compound; system; functional; remark; 2D density of Sc(film)···Ti(electrode) close contacts [per nm²]; d_min(Sc_film–Ti_electrode) [angstrom]; mean contact distance between the film's scandium and the electrode's titanium atoms [angstrom]
shorted capacitor of wurtzite Al0.67Sc0.33N (0001) on Mo(110) and under Ti-ended TiN(111); 8 cation planes thick, ordered alloy with zigzag chains of the rarer cation, bcc Mo and rock-salt TiN strained to fit the film, abrupt single-domain model, polarized away from the top interface, at the interface that the polarization points away from; r2SCAN+rVV10; "not checked against measurements; the top electrode is strained by up to 5.6%"; 14.5; 2.69; 3.17